DFT results

BaAu2Po2 (space group Imm2) by r²SCAN+rVV10 -> net spin moment 0.00 μB per atom
HgNbO3 (space group P-31m) by DFT (r2SCAN) -> high-frequency relative permittivity 4.98
Au3Cu2Sr (space group P6/mmm, #191) by DFT (PBEsol) -> net spin moment 0.00 μB per atom
SnInAu2Li4 (space group R3m, #160) by DFT (r2SCAN) -> calculated density 8.00 g/cm3, formation energy ΔEcp relative to the most competing phases -1 meV/atom, cohesive energy per atom 2.89 eV atom⁻¹, DOS(EF) 0.27 per eV per atom
HfLi2N2 (space group P-3m1, #164) by TASK -> theoretical electronic band gap 2.79 eV
K2ClF6H (space group P2_1/c, #14) by hybrid DFT (HSE06) (remark: without LO-TO splitting) -> maximum zone-center phonon frequency (no LO-TO splitting) 1455 cm^-1
GeNF (space group Pca21) by the Wannier-Mott model (on r²SCAN's masses and permittivity) -> excitonic binding energy EB from the Mott–Wannier model 0.351 eV, a_exc (Wannier-Mott) 6.1 Å
SeOCl2 (space group Pmn2_1, #31) by DFT (r2SCAN) -> enthalpy of formation -0.54 eV atom⁻¹